{"formula": "methylated amorphous SiO2 as a model for SiOCH, with 2.8 Si–CH3 nm⁻² and 1.4 OH nm⁻²", "case": "reaction O-H* + Ru(tmm)(CO)3 → O-Ru(CO)3(tmm·H)* (Ru(tmm)(CO)3 = tricarbonyl(trimethylenemethane)ruthenium) at a full inhibitor layer of (dimethylamino)dimethyl(3,3,3-trifluoropropyl)silane (bound by SiMe2(C2H4CF3)(NMe2) + H* → SiC5H10F3* + C2H7N; 0.7 per nm²), A = 1.45 nm², P = 10 Pa", "xc": "transition-state theory on rev-vdW-DF2//r2SCAN+rVV10", "remark": "not checked against measurements; an unconfirmed saddle; includes a rearrangement of the surface; one patch of a glass that a learned potential made; the product can fall back, so it assumes a further step that takes 1 s; the slab may have a lower form; with estimated vibrations", "log10 of the net rate per site in s⁻¹ at 150 °C, ignoring competing reactions": -22.7, "log10 of the net rate per site in s⁻¹ at 250 °C, ignoring competing reactions": -21.1, "log10 of the net rate per site in s⁻¹ at 350 °C, ignoring competing reactions": -19.9}
{"formula": "amorphous Si3N4 with 4.3 F and 4.3 NH per nm²", "case": "reaction Mo(CO)6 → Mo(CO)5* + CO, 1.16 nm² cell, gas at 10 Pa", "xc": "transition-state theory on rev-vdW-DF2//r2SCAN+rVV10", "remark": "this method missed its lab check on sticking probabilities; its edge-sharing tetrahedra may be unusually reactive; one patch of a glass that a learned potential made; the slab has a lower form", "log10 of the net rate per site in s⁻¹ at 150 °C, ignoring competing reactions": -11.2, "log10 of the net rate per site in s⁻¹ at 250 °C, ignoring competing reactions": -9.1, "log10 of the net rate per site in s⁻¹ at 350 °C, ignoring competing reactions": -7.6, "log10 of the net rate per site in s⁻¹ at 450 °C, ignoring competing reactions": -6.4}
{"formula": "bare W(110)", "case": "reaction Hf(NMe2)4 → C8H23HfN4* + H* (by C-H scission; Hf(NMe2)4 = tetrakis(dimethylamido)hafnium) at a full inhibitor layer of 1,3-dimethylimidazol-2-ylidene (bound by IMe → C5H7N2* + ½ H2; 3.4 per nm²), less one molecule per cell,, 1.48 nm² cell, gas at 10 Pa", "xc": "transition-state theory on r2SCAN+rVV10", "remark": "not checked against measurements; assumes that the H is carried off; with estimated vibrations", "log10 of the net rate per site in s⁻¹ at 150 °C, ignoring competing reactions": -1.2, "log10 of the net rate per site in s⁻¹ at 250 °C, ignoring competing reactions": -2.3, "log10 of the net rate per site in s⁻¹ at 350 °C, ignoring competing reactions": -3.0}
{"formula": "amorphous TiO2 with 4.1 OH per nm²", "case": "reaction O-H* + Ru(EtCp)2 → O-Ru(EtCp)* + EtCpH (Ru(EtCp)2 = bis(ethylcyclopentadienyl)ruthenium) at a full inhibitor layer of bis(dimethylamino)dimethylsilane (bound by SiMe2(NMe2)2 + H* → SiC4H12N* + C2H7N; 2.0 per nm²), 1.46 nm² cell, gas at 10 Pa", "xc": "transition-state theory on r2SCAN+rVV10", "remark": "not checked against measurements; no saddle was found; one patch of a glass that a learned potential made; the products lie above the transition state; with estimated vibrations", "log10 of the net rate per site in s⁻¹ at 150 °C, ignoring competing reactions": -19.0, "log10 of the net rate per site in s⁻¹ at 250 °C, ignoring competing reactions": -14.7, "log10 of the net rate per site in s⁻¹ at 350 °C, ignoring competing reactions": -11.8}
{"formula": "2×1-reconstructed Si(100) with both atoms of each dimer terminated by one H apiece", "case": "reaction Si-H* + HfCpCl3 → Si-HfCl3* + CpH (HfCpCl3 = trichloro(cyclopentadienyl)hafnium), A = 1.18 nm², P = 10 Pa", "xc": "transition-state theory on optB88-vdW//r2SCAN+rVV10", "remark": "r2SCAN+rVV10 missed its lab check on sticking probabilities; the saddle may be that of another motion; with estimated vibrations", "log10 of the net rate per site in s⁻¹ at 150 °C, ignoring competing reactions": -18.6, "log10 of the net rate per site in s⁻¹ at 250 °C, ignoring competing reactions": -15.4, "log10 of the net rate per site in s⁻¹ at 350 °C, ignoring competing reactions": -13.2, "log10 of the net rate per site in s⁻¹ at 450 °C, ignoring competing reactions": -11.6}
{"formula": "clean (0001) facet of Ru", "case": "reaction RuO4 → RuO3* + O* at a full inhibitor layer of 3-hexyne (bound by hexyne → C6H9* + ½ H2; 3.2 per nm²), less one molecule per cell,, A = 1.57 nm², P = 10 Pa", "xc": "transition-state theory on rev-vdW-DF2//r2SCAN+rVV10", "remark": "not checked against measurements; from a constrained structure, not a true saddle; other bonds change too; with estimated vibrations", "log10 of the net rate per site in s⁻¹ at 150 °C, ignoring competing reactions": 4.3, "log10 of the net rate per site in s⁻¹ at 250 °C, ignoring competing reactions": 4.3, "log10 of the net rate per site in s⁻¹ at 350 °C, ignoring competing reactions": 4.2}
{"formula": "native copper oxide modeled as Cu2O(100) with 5.6 bridging OH nm⁻²", "case": "reaction C3H9OSi* + H2 → C3H10OSi + H* at a full inhibitor layer of (dimethylamino)trimethylsilane (bound by SiMe3(NMe2) + H* → SiC3H9* + C2H7N; 2.8 per nm²), A = 1.43 nm², P = 10 Pa", "xc": "transition-state theory on rev-vdW-DF2//r2SCAN+rVV10", "remark": "r2SCAN+rVV10 missed its lab check on layers' densities and losses; a higher saddle may lie on the way", "log10 of the net rate per site in s⁻¹ at 150 °C, ignoring competing reactions": -7.8, "log10 of the net rate per site in s⁻¹ at 250 °C, ignoring competing reactions": -5.7, "log10 of the net rate per site in s⁻¹ at 350 °C, ignoring competing reactions": -4.3, "log10 of the net rate per site in s⁻¹ at 450 °C, ignoring competing reactions": -3.3}
{"formula": "amorphous HfO2 with 6.7 OH per nm²", "case": "reaction Hf(OtBu)4 → Hf(OtBu)3* + OtBu* (Hf(OtBu)4 = tetrakis(tert-butoxo)hafnium), 2.39 nm² cell, gas at 10 Pa", "xc": "transition-state theory on optB88-vdW//r2SCAN+rVV10", "remark": "r2SCAN+rVV10 missed its lab check on sticking probabilities; a higher saddle may lie on the way; an approximate top, which may be no true saddle; one patch of a glass that a learned potential made; the product can fall back, so it assumes a further step that takes 1 s; with estimated vibrations", "log10 of the net rate per site in s⁻¹ at 150 °C, ignoring competing reactions": -4.7, "log10 of the net rate per site in s⁻¹ at 250 °C, ignoring competing reactions": -3.8, "log10 of the net rate per site in s⁻¹ at 350 °C, ignoring competing reactions": -5.7, "log10 of the net rate per site in s⁻¹ at 450 °C, ignoring competing reactions": -7.8}
{"formula": "clean TiN(100) surface", "case": "reaction Mo(PhEt)2 → Mo(PhEt)* + PhEt* (Mo(PhEt)2 = bis(ethylbenzene)molybdenum) at a full inhibitor layer of trimethoxy(propyl)silane (bound by Si(nPr)(OMe)3 → SiC5H13O2* + CH3O*; 1.7 per nm²), A = 1.78 nm², P = 10 Pa", "xc": "transition-state theory on optB88-vdW//r2SCAN+rVV10", "remark": "not checked against measurements; from a constrained structure, not a true saddle; the final products' energy is unknown; with estimated vibrations", "log10 of the net rate per site in s⁻¹ at 150 °C, ignoring competing reactions": -48.1, "log10 of the net rate per site in s⁻¹ at 250 °C, ignoring competing reactions": -39.2, "log10 of the net rate per site in s⁻¹ at 350 °C, ignoring competing reactions": -33.2}
{"formula": "bare Cu(111)", "case": "reaction HfCp(NMe2)3 → Hf(NMe2)3* + C5H5* (HfCp(NMe2)3 = (cyclopentadienyl)tris(dimethylamido)hafnium), 0.88 nm² cell, gas at 10 Pa", "xc": "transition-state theory on r2SCAN+rVV10", "remark": "this method missed its lab check on sticking probabilities; a lower path may exist; crowded by its periodic images; the product can fall back, so it assumes a further step that takes 1 s; with estimated vibrations", "log10 of the net rate per site in s⁻¹ at 150 °C, ignoring competing reactions": -3.4, "log10 of the net rate per site in s⁻¹ at 250 °C, ignoring competing reactions": -3.8, "log10 of the net rate per site in s⁻¹ at 350 °C, ignoring competing reactions": -4.1, "log10 of the net rate per site in s⁻¹ at 450 °C, ignoring competing reactions": -5.2}
{"formula": "amorphous Al2O3 with 7.2 OH per nm²", "case": "reaction O-H* + MoO2Cl2 → O-MoO2Cl* + HCl at a full inhibitor layer of benzotriazole (bound by benzotriazole + OH* → C6H4N3* + H2O; 3.6 per nm²), less one molecule per cell,, 1.11 nm² cell, gas at 10 Pa", "xc": "transition-state theory on HSE06-D3(BJ)//r2SCAN+rVV10", "remark": "not checked against measurements; one patch of a glass that a learned potential made; the slab has a lower form; with estimated vibrations", "log10 of the net rate per site in s⁻¹ at 250 °C, ignoring competing reactions": 2.4, "log10 of the net rate per site in s⁻¹ at 400 °C, ignoring competing reactions": 1.6, "log10 of the net rate per site in s⁻¹ at 550 °C, ignoring competing reactions": 1.1}
{"formula": "bare Mo(110)", "case": "reaction AlMe2(OiPr) → C5H12AlO* + H* (by C-H scission; AlMe2(OiPr) = isopropoxodimethylaluminium), 1.12 nm² cell, gas at 10 Pa", "xc": "transition-state theory on optB88-vdW//r2SCAN+rVV10", "remark": "r2SCAN+rVV10 missed its lab check on sticking probabilities; a lower path may exist; other bonds change too; with estimated vibrations", "log10 of the net rate per site in s⁻¹ at 150 °C, ignoring competing reactions": 4.4, "log10 of the net rate per site in s⁻¹ at 250 °C, ignoring competing reactions": 4.3, "log10 of the net rate per site in s⁻¹ at 350 °C, ignoring competing reactions": 4.3, "log10 of the net rate per site in s⁻¹ at 450 °C, ignoring competing reactions": 4.3}